Computed values

GGA-PBE run on Ta2VC3 (#71), (001)-oriented surface, slab thickness = 9.1 Å (remark: doubtful: it includes the strain energy of another functional's geometry) finished: E_surf = 3.36 J/m2
GGA-PBEsol run on WTiO4 (#119), (100)-oriented surface, slab thickness = 5.9 Å finished: E_surf = 1.49 J/m2